Bi2Ag2S3Te3 (space group #8) was studied in DFT-PBE, where its mean radius of the first coordination shell around the bismuth site equals 2.747 Å. Within PET-MAD-S 1.6 (machine-learned potential), W5Ti2 (space group #69) (under uniaxial strain of +0.75% in the [001] direction) is found to have a strain-induced change in total energy of 0.584 meV per atom and a uniaxial stress (tension positive) of 1.571 GPa. Ca2SrF6 (space group #164) was studied in DFT-PBEsol, where its V/N equals 14.2 Å^3/atom. Within DFT-PBE, ordered Sc0.8Al0.2N (space group #166) is found to have a crystallographic density Dx of 4.223 g/cc, a mean nearest-neighbour (NN) spacing of 2.207 Å, a length of lattice vector a of 3.139 Å, a lattice parameter c of 38.27 Å and an average of the 6 shortest interatomic distances from the Al site of 2.138 Å.